Calculated properties

compound; system; theory; remark; result
Ce-doped polar orthorhombic HfO₂ (Pca2₁) with Ce on 6.25% of cation sites; (001) thin film under +1% biaxial strain, one quasirandom Hf₃₀Ce₂O₆₄ supercell; r2SCAN+rVV10; -; "mean BEC of Ce 5.45 e; mean BEC of Hf 5.23 e; mean BEC of O -2.62 e"
polar orthorhombic (Pca21) ZrO2 with Ce on 12.5% of the cation sites; (001) film at -2% biaxial strain, one quasi-random Zr28Ce4O64 cell; r2SCAN+rVV10; -; "mean BEC of Ce 5.59 e; mean BEC of Zr 5.44 e; mean BEC of O -2.73 e"
Ce-doped monoclinic Hf₀.₅Zr₀.₅O₂ (P21/c) with 6.25% of cation sites substituted; in-plane cell vectors of the polar phase's (001) plane scaled by +3% biaxial strain, own orientation of lowest energy, one special quasi-random Hf₁₅Zr₁₅Ce₂O₆₄ cell; r2SCAN+rVV10; -; "mean BEC of Ce 5.46 e; mean BEC of Hf 5.21 e; mean BEC of Zr 5.27 e; mean BEC of O -2.63 e"
tetragonal (P42/nmc) Hf0.5Zr0.5O2 with Ce on 12.5% of the cation sites; clamped to the polar phase's (111) plane at -2% biaxial strain, in its own lowest orientation, one quasi-random Hf14Zr14Ce4O64 cell; r2SCAN+rVV10; the tetragonal cell is distorted, and is tetragonal only on average; "mean BEC of Ce 5.41 e; mean BEC of Hf 5.30 e; mean BEC of Zr 5.43 e; mean BEC of O -2.69 e"